Computed values

formula, case, functional, remark, result
amorphous ternary oxide containing indium and zinc in a mole ratio of 1 to 3, "Zn atom (bonded to 4 O; 3.72 Å from the defect) at interstitial H (charge -1; as H on metal; nearest metals Zn at 1.6 Å, Zn at 1.9 Å, In at 2.2 Å, Zn at 3.0 Å and Zn at 3.1 Å)", DFT-r2SCAN, such values missed their lab check; a learned potential made the glass; usually not the lowest form at this charge, ⁶⁷Zn quadrupolar coupling constant C_Q 24.0 MHz; quadrupolar asymmetry 0.57
amorphous indium gallium zinc oxide with an atomic ratio of In:Ga:Zn = 5:1:6, "Zn atom (bonded to 5 O; 3.86 Å from the defect) at an O vacancy (charge 0; the missing O was bonded to 3 In and 1 Zn; nearest metals Zn at 1.6 Å, In at 2.1 Å, In at 2.3 Å, In at 2.8 Å and In at 2.9 Å)", LAK on r²SCAN geometries, such values missed their lab check; a learned potential made the glass, ⁶⁷Zn quadrupolar coupling constant C_Q 31.0 MHz
amorphous ternary oxide containing gallium and zinc in a mole ratio of 1 to 1, "Zn atom (bonded to 4 O; 3.74 Å from the defect) at an O vacancy (charge +2; the missing O was bonded to 2 Ga and 1 Zn; nearest metals Ga at 2.7 Å, Ga at 3.2 Å, Ga at 3.3 Å, Zn at 3.4 Å and Ga at 3.5 Å)", HSE06 on r²SCAN geometries, such values missed their lab check; a learned potential made the glass; includes a lasting rearrangement of the glass, ⁶⁷Zn quadrupolar coupling constant C_Q 26.6 MHz
amorphous ternary oxide containing indium and zinc in a mole ratio of 5 to 1, "Zn atom (bonded to 5 O; to 4 O without the defect; 2.69 Å from the defect) at an O vacancy with one H 2.8 Å away (charge -1; as H on metal; the missing O was bonded to 2 In and 1 Zn; the metals nearest to the vacant site are In at 1.8 Å, Zn at 1.9 Å, In at 2.5 Å, Zn at 2.7 Å and In at 3.6 Å)", LAK on r²SCAN geometries, "such values missed their lab check; a learned potential made the glass; it may ionize in a larger cell; metals trap two of the electrons, and in HSE06 such forms are almost never as stable as charge +1", ⁶⁷Zn quadrupolar coupling constant C_Q -15.3 MHz
amorphous ternary oxide containing indium and zinc in a mole ratio of 1 to 5, "Zn atom (bonded to 4 O; 3.30 Å from the defect) at interstitial H (charge +1; as a hydroxyl; nearest metals Zn at 2.3 Å, Zn at 2.4 Å, Zn at 2.8 Å, Zn at 2.8 Å and Zn at 2.8 Å)", LAK on r²SCAN geometries, such values missed their lab check; a learned potential made the glass, ⁶⁷Zn quadrupolar coupling constant C_Q 27.6 MHz
amorphous InGaZnO4 (cooled at 3 K/ps), "Zn atom (bonded to 4 O; 3.65 Å from the defect) at an O vacancy with one H 2.4 Å away (charge -1; as H on metal; the missing O was bonded to 2 Ga and 1 Zn; the metals nearest to the vacant site are Zn at 1.4 Å, Ga at 1.4 Å, Ga at 2.0 Å, Zn at 3.4 Å and Zn at 3.7 Å)", DFT-r2SCAN, "such values missed their lab check; a learned potential made the glass; it may ionize in a larger cell; metals trap two of the electrons, and in HSE06 such forms are almost never as stable as charge +1", ⁶⁷Zn quadrupolar coupling constant C_Q 27.6 MHz; quadrupolar asymmetry 0.82
amorphous ternary oxide containing gallium and zinc in a mole ratio of 2 to 1, "Zn atom (bonded to 4 O; 3.87 Å from the defect) at an O vacancy (charge 0; the missing O was bonded to 2 Ga and 1 Zn; nearest metals Ga at 1.2 Å, Ga at 1.5 Å, Zn at 2.7 Å, Ga at 3.5 Å and Zn at 3.6 Å)", DFT-r2SCAN, such values missed their lab check; a learned potential made the glass; includes a lasting rearrangement of the glass, ⁶⁷Zn quadrupolar coupling constant C_Q 27.5 MHz; quadrupolar asymmetry 0.57
amorphous indium gallium zinc oxide with an atomic ratio of In:Ga:Zn = 2:1:3, "Zn atom (bonded to 4 O; 3.33 Å from the defect) at an O vacancy (charge 0; the missing O was bonded to 1 In and 2 Zn; nearest metals Zn at 1.2 Å, In at 1.8 Å, Zn at 2.5 Å, Zn at 3.3 Å and Zn at 3.3 Å)", HSE06 on r²SCAN geometries, such values missed their lab check; a learned potential made the glass, ⁶⁷Zn quadrupolar coupling constant C_Q -29.1 MHz